We ran r2SCAN meta-GGA on the Pt(Mg)× defect in Ga2Pt3Mg2 (space group R-3m, No. 166) (pure-element reservoirs, 28-atom supercell) and found that its ΔEf is 1.36 eV.
When the V(Rh)× defect (next to 6 Ce and 3 Pb) in PbRhCe (space group P-62m, No. 189) (pure-element reservoirs, 27-atom supercell) is calculated with MACE-MPA-0 (machine-learned potential), the ΔEf is 1.70 eV.